Formula	Space group	System	experimental value	Method	Theoretical VBM–CBM gap [eV]
ScInN2	P4/mmm, No. 123	uniaxially strained by +1% along [001]	-	GW (G0W0 from PBE)	1.13
cristobalite-type GeO2	P4_12_12, No. 92	-1% (001) biaxial strain	unstrained GeO2 (amorphous): optical gap 5.6 eV (absorption edge, fused glass)	optB88-vdW	3.06
PbHgTe2	R-3m, No. 166	-	-	HSEsol	0.00
CdMn2O3	C2/m	spins ferromagnetic	-	LDA	0.00
InGaO3	Cm	-	InGaO3 (β-Ga2O3 type, C2/m): band gap 3.3 eV (approximate)	PBE0@PBE	3.24
Zr4HfC2N3	I4/mmm, No. 139	-	-	PBEsol	0.00
TiSnTe4	P3m1, No. 156	-	-	HSE06	0.00
SnSiGe2	P-4m2, No. 115	+1.5% (100) biaxial strain	-	RPBE	0.00
SiGe2	Pnnm	-	-	PBEsol	0.00
Be3MgO4	Pm, No. 6	-	-	GW (G0W0 from PBE)	8.21
Mg4HfSnSi2N8	P1, No. 1	-	-	PBEsol	2.60
In5SbAs4	I-4m2, No. 119	-	-	WC	0.00